DFT results

Fe₈Al(101̄1) surface (space group R3̄) was studied in r2SCAN, where its vacuum work function equals 4.2 eV.